Calculated properties

- Ge2SeTe [P21/m]: r²SCAN+rVV10 theoretical energy band gap 0.32 eV
- trigonal CdBi2O6 [No. 162]: DFT-HSE06 theoretical energy band gap 1.29 eV
- tetragonal Co15AgSn4 [No. 123]: HISS theoretical energy band gap 0.00 eV
- monoclinic Fe4Pt3Co [No. 12]: DFT-PBEsol theoretical energy band gap 0.00 eV
- triclinic C8H6CrSe4 [No. 2]: DD-RSH-CAM theoretical energy band gap 3.12 eV
- α-quartz SiO2 [No. 154], +3% shear strain between [0001] and [11-20]: vdW-DF-C09 theoretical energy band gap 5.93 eV [experimental value: unstrained SiO2 (α-quartz, P3121): band gap 8.9 eV]
- MgY2 [I4/mmm], +1.5% biaxial strain in the (100) plane: DFT-HSE06 theoretical energy band gap 0.00 eV
- RbKMg2BiSb [C2]: B1WC theoretical energy band gap 1.44 eV